DFT results

| Crystal | System | Functional | Remark | Result |
|---|---|---|---|---|
| pristine RuAl (110) facet | surface Al atom (bonded to 6 Ru and 2 Al, and to Si of the adsorbate; 0.2 Å above the adsorbate-free surface's top heavy atom) beside reacted SiH3(NiPr2) (split into C6H15NSi (on Al and Ru) and 2 × H (on Ru)), coverage 1.00 per nm² | r2SCAN ΔSCF on r2SCAN+rVV10 geometries | its lab check passed, but had no case like this; other products may be lower | Al 2p3/2 CLS relative to the substrate component 0.67 eV; initial-state component of the Al 2p3/2 binding energy shift with respect to the substrate line 0.76 eV; final-state component of the Al 2p3/2 CLS (referenced to the substrate line) -0.09 eV |
| pristine α-Al2O3(0001) | surface Al atom (bonded to 3 O, and to N of the adsorbate; 0.3 Å above the adsorbate-free surface's top heavy atom; one of 2 alike) beside reacted ZrCp(NMe2)3 (split into C6H18N3Zr (on Al and O) and C5H5 (on Al)), coverage 0.73 per nm² | PBEsol ΔSCF on r2SCAN+rVV10 geometries | its lab check passed, but had no case like this; other products may be lower | Al 2p3/2 CLS relative to the substrate component -0.41 eV |
| pristine NiAl (110) facet | surface Al atom (bonded to 6 Ni and 4 Al, and to O of the adsorbate; 0.1 Å above the adsorbate-free surface's top heavy atom; one of 2 alike) beside adsorbed atomic O, coverage 1.08 per nm² | PBEsol ΔSCF on r2SCAN+rVV10 geometries | its lab check passed, but had no case like this | Al 2p3/2 CLS relative to the substrate component 0.31 eV |
| amorphous SiO2 with 4.1 OH per nm² | Al atom (bonded to O and 2 C, and to O of the surface) of intact adsorbed AlMe2(OiPr), coverage 0.69 per nm² | HSE06 ΔSCF on r2SCAN+rVV10 geometries | not checked against measurements; one small patch, and a learned potential made the glass; the surface is metastable, as it has a lower form; at best metastable, as a reacted form is lower | Al 2p3/2 BE shift from Al coordinated to O and 2 C in dimethylaluminum isopropoxide (DMAI) vapor -0.29 eV |
| AlN(10-10) fully covered with Al-NH2 and N-H groups (one NH2 per top Al, one H per top N) | Al atom (in CH3Al; bonded to C, and to 3 N of the surface) of the adsorbed product of the step N-H* + N-AlMe2* → (N)2AlMe* + CH4 (earlier: AlMe3 monomer binds at N-H and loses Me as CH4), coverage 1.08 per nm² | PBEsol ΔSCF on r2SCAN+rVV10 geometries | its lab check passed, but had no case like this; the product may have lower forms | Al 2p3/2 CLS relative to the substrate component 0.18 eV |
| gaseous trihydrido(trimethylamine)aluminium (AlH3(NMe3)) | Al atom (bonded to 3 H and N), isolated molecule | RPBE ΔSCF on r2SCAN+rVV10 geometries | its lab check passed, but lacked some of these elements | Al 2p3/2 CLS relative to Al coordinated to 3 Cl in an isolated AlCl3 molecule -3.94 eV |
| bare Rh(111) | Al atom (bonded to O and 2 C, and to 2 Rh of the surface) of intact adsorbed AlMe2(OiPr), coverage 1.01 per nm² | PBEsol ΔSCF on r2SCAN+rVV10 geometries | not checked against measurements; partly dissociated, with a bond stretched by over 18%; at best metastable, as a reacted form is lower | core-level Al 2p3/2 binding-energy shift (relative to Al bonded to O and 2 C in gaseous AlMe2(OiPr), after adding the adsorbate-free surface's work function) -1.37 eV |
| Ir(111), with a quarter layer of O in fcc hollows (2×2) | Al atom (in C4H10AlO; bonded to O and C, and to O and Ir of the surface) of reacted AlMe2(OiPr) (split into C4H10AlO (on Ir and O) and CH3 (on O)), coverage 0.98 per nm² | r2SCAN ΔSCF on r2SCAN+rVV10 geometries | not checked against measurements; other products may be lower | core-level Al 2p3/2 binding-energy shift (relative to Al bonded to O and 2 C in gaseous AlMe2(OiPr), after adding the adsorbate-free surface's work function) -1.27 eV; initial-state part of the Al 2p3/2 shift (relative to Al bonded to O and 2 C in gaseous AlMe2(OiPr), after adding the adsorbate-free surface's work function) 1.35 eV; final-state (screening) part of the Al 2p3/2 shift (relative to Al bonded to O and 2 C in gaseous AlMe2(OiPr), after adding the adsorbate-free surface's work function) -2.62 eV |
| 4H-SiC(0001) surface whose top silicon atoms each carry one chemisorbed OH | Al atom (bonded to 3 Cl, and to 3 O of the surface) of intact adsorbed AlCl3, coverage 1.02 per nm² | HSE06 ΔSCF on r2SCAN+rVV10 geometries | not checked against measurements; an idealized termination | Al 2p3/2 CLS relative to Al coordinated to 3 Cl in an isolated AlCl3 molecule -2.89 eV |
| pristine TiN (100) facet | Al atom (bonded to 3 Cl, and to N of the surface) of intact adsorbed AlCl3, coverage 0.86 per nm² | r2SCAN ΔSCF on r2SCAN+rVV10 geometries | not checked against measurements | work-function-corrected Al 2p3/2 binding energy shift vs. Al with 3 bonded Cl neighbours in AlCl3 vapour (Φ of the adsorbate-free surface added) -4.46 eV; Al 2p3/2 BE shift due to initial-state effects, relative to Al with bonds to 3 Cl in AlCl3 vapor, with the adsorbate-free surface's WF added -1.97 eV; Al 2p3/2 binding-energy shift due to final-state effects, relative to aluminum bonded to 3 chlorine atoms in gaseous AlCl3, after adding the work function of the surface without adsorbates -2.49 eV |
| Si(100)-(2×1) with the dangling bond of every dimer atom saturated by one H | Al atom (in AlCl2; bonded to 2 Cl, and to Si of the surface) of the adsorbed product of the step Si-H* + AlCl3 → Si-AlCl2* + HCl, coverage 0.85 per nm² | PBEsol ΔSCF on r2SCAN+rVV10 geometries | not checked against measurements; the product may have lower forms | Al 2p3/2 CLS relative to Al coordinated to 3 Cl in an isolated AlCl3 molecule -3.22 eV |
| clean NiSi(010) surface (indexed in Pnma with b as the shortest axis) | Al atom (in C4H10AlO; bonded to O and C, and to Ni and Si of the surface) of reacted AlMe2(OiPr) (split into C4H10AlO (on Ni and Si) and CH3 (on Si)), coverage 0.44 per nm² | r2SCAN ΔSCF on r2SCAN+rVV10 geometries | not checked against measurements; the thin slab distorts; the surface is metastable, as it has a lower form; other products may be lower | core-level Al 2p3/2 binding-energy shift (relative to Al bonded to O and 2 C in gaseous AlMe2(OiPr), after adding the adsorbate-free surface's work function) -1.86 eV; initial-state part of the Al 2p3/2 shift (relative to Al bonded to O and 2 C in gaseous AlMe2(OiPr), after adding the adsorbate-free surface's work function) 1.46 eV; final-state (screening) part of the Al 2p3/2 shift (relative to Al bonded to O and 2 C in gaseous AlMe2(OiPr), after adding the adsorbate-free surface's work function) -3.32 eV |
| bare Co(0001) | Al atom (in C4H10Al; bonded to 2 C, and to 3 Co of the surface) of reacted AlEt3 (split into C4H10Al (on Co) and C2H5 (on Co)), coverage 1.19 per nm² | RPBE ΔSCF on r2SCAN+rVV10 geometries | not checked against measurements; other products may be lower | core-level Al 2p3/2 binding-energy shift (relative to Al bonded to 3 C in gaseous AlEt3, after adding the adsorbate-free surface's work function) -1.86 eV |